DFT results

- amorphous InGaZnO_x (In/Ga/Zn molar ratio 1/3/2), O atom (bonded to 2 In and 1 Ga at 1.87 to 2.23 Å), melt-quench model no. 8, without defects: HSE06 on r2SCAN geometries (remark: such values missed their lab check; a learned potential made the glass) quadrupole coupling C_Q of ¹⁷O 5.99 MHz
- sinoite (disilicon dinitride oxide), B–N defect pair (B$_{\mathrm{Si}}$–N$_{\mathrm{O}}$), global-minimum configuration found for each charge state: DFT (r2SCAN) (remark: not checked against measurements) transition level above valence band (+1/0) 0.03 eV, pressure coefficient of the transition level's height above the valence band (+1/0) -20 meV/GPa, pressure coefficient of the transition level's depth below the conduction band (+1/0) 86 meV/GPa
- (2×1)-reconstructed Si(100) surface with each dimer atom capped by one F, Cl atom (bonded to Si of the surface) of reacted ClF3 (split into Cl (on Si) and 3 × F (on Si)), adsorbed at an areal density of 0.85/nm²: HSE06 ΔSCF on r2SCAN+rVV10 geometries (remark: other products may be lower) core-level Cl 2p3/2 binding energy (from the vacuum level of the adsorbate-free surface, calibrated to one measured line) 205.76 eV
- IrSi (iridium monosilicide) (space group Pnma), Os interstitial: DFT (r2SCAN) Bader charge of Os -1.47 e, magnetic moment of Os 0 μB, relaxation volume 21.2 Å³, shortest Os-Si distance 2.29 Å, shortest Os-Ir distance 2.55 Å
- InSb (indium antimonide), vanadium replacing In: DD-RSH-CAM (remark: a charge may not be stable; this method missed its lab check) highest stable charge 0.00 e, lowest stable charge -1 e
- amorphous In-Ga mixed oxide with a molar In-to-Ga ratio of 1:2, H atom (of a hydroxyl; nearest O at 0.976 and 2.57 Å; its O has Ga at 2.10 Å (which has 5 O), In at 2.18 Å (5 O), In at 2.32 Å (6 O)) at interstitial H (charge -1; as a hydroxyl; nearest metals Ga at 2.5 Å, Ga at 2.6 Å, In at 2.6 Å, Ga at 2.8 Å and In at 2.8 Å): DFT (r2SCAN) (remark: such values missed their lab check, which had only other elements; a learned potential made the glass; metals trap two of the electrons, and in HSE06 such forms are almost never as stable as charge +1; includes a lasting rearrangement of the glass) quadrupole coupling C_Q of ²H 0.270 MHz, field-gradient asymmetry η 0.04
- SiH$_{3}$N(CH$_{3}$)$_{2}$/NiSi(111) (Ni/Si termination, acac precoverage 1.9 × 10¹⁴ cm⁻²), 1.54 nm² cell, acac: acetylacetonate: r2SCAN+rVV10//rev-vdW-DF2 (remark: the same calculation in rev-vdW-DF2 missed its lab check on clean surfaces; an adsorbed state may be short-lived; it may split as it lands; the clean surface's cell may differ in width; it binds differently on the clean surface) change in adsorption energy from the clean surface (positive if weaker) 0.85 eV
- amorphous InGaZnO_x (In/Ga/Zn molar ratio 1/4/1), Ga atom (bonded to 4 O; to 5 O without the defect; 2.19 Å from the defect) at an O vacancy (charge 0; the missing O was bonded to 2 Ga and 1 Zn; nearest metals Ga at 1.6 Å, Zn at 1.7 Å, Ga at 2.2 Å, Ga at 2.6 Å and In at 3.3 Å): LAK on r2SCAN geometries (remark: such values missed their lab check; a learned potential made the glass) quadrupole coupling C_Q of ⁷¹Ga 21.4 MHz
- monoclinic hafnia, W–vacancy defect pair (W$_{\mathrm{Hf}}$–v$_{\mathrm{Hf}}$), total magnetic moment 0 μB for q = -2 and 1 μB for q = -3: HISS + one-dimensional multiphonon theory with HSE06 coupling (remark: such values missed their lab check badly, and real capture can be far faster) direct multiphonon capture cross-section at 300 K (electron capture at charge -2) 7.7e-23 cm²
- interstitial hydrogen close to the interface of o-HfO$_{2}$(100) with amorphous SiO$_{2}$, 1.8 Å inside a-SiO$_{2}$ from interface 1, coordinated by 1 O (q = +1) or 1 Si (q = -1): DFT (r2SCAN) (remark: one site in one model; the same calculation in HSE06 missed its lab check) transition level above valence band of orthorhombic HfO2 (+1/-1) 2.84 eV
- amorphous Ga-Zn mixed oxide with a molar Ga-to-Zn ratio of 1:5, O atom (bonded to 4 Zn; 3.05 Å from the defect) at an O vacancy (charge 0; the missing O was bonded to 5 Zn; nearest metals Zn at 1.9 Å, Zn at 2.0 Å, Zn at 2.1 Å, Zn at 2.4 Å and Zn at 2.6 Å): LAK on r2SCAN geometries (remark: such values missed their lab check; a learned potential made the glass) quadrupole coupling C_Q of ¹⁷O -2.48 MHz
- gaseous Mg(OH)(dmap), name: (1-dimethylamino-2-propoxo)(hydroxo)magnesium: ωB97M-V//ωB97X-D3(BJ) (remark: not checked against measurements) vertical ionization energy 8.77 eV, adiabatic ionization energy (the cation is rearranged) 8.04 eV
- rock-salt lead(II) sulfide, Pd interstitial, under the most favourable growth conditions for the dopant, Δμ_Pd = -0.25 eV relative to the elemental phase: r2SCAN+rVV10 with HSE06 band edges (remark: a lower state may be missing; not checked against measurements) formation energy with Fermi level at valence band top (charge +1) 1.29 eV, formation energy with Fermi level at valence band top (charge 0) 1.25 eV, formation energy with Fermi level in mid gap 1.25 eV
- Al/W co-doped orthorhombic Pbcn Hf$_{0.5}$Zr$_{0.5}$O$_{2}$ with 12.5% Al and 6.25% W on the cation sites, fully relaxed, single Hf$_{13}$Zr$_{13}$Al$_{4}$W$_{2}$O$_{64}$ SQS: HSE06 on r2SCAN+rVV10 geometries (remark: not checked against measurements) energy relative to the polar Pca21 phase -46.5 meV per formula unit
- wz-GaN:Zn,Ge with 8.33% Zn and 8.33% Ge as percentages of all cation sites, zero stress, one Ga$_{40}$Zn$_{4}$Ge$_{4}$N$_{48}$ SQS supercell, coherent switching path through the planar layered-hexagonal structure: DFT (r2SCAN) (remark: the same calculation in r2SCAN+rVV10 missed its lab check; real films switch at far lower fields) intrinsic coercive field from the path's steepest slope (forward) 38.3 MV/cm, intrinsic coercive field from the path's steepest slope (backward) 38.9 MV/cm
- amorphous In-Ga-Zn oxide (In:Ga:Zn = 3:1:2), O atom (bonded to 2 In and 2 Ga; 3.86 Å from the defect) at an O vacancy (charge +2; the missing O was bonded to 4 In; nearest metals In at 2.3 Å, In at 2.4 Å, In at 2.5 Å, In at 2.6 Å and Ga at 3.5 Å): LAK on r2SCAN geometries (remark: such values missed their lab check; a learned potential made the glass) quadrupole coupling C_Q of ¹⁷O 3.60 MHz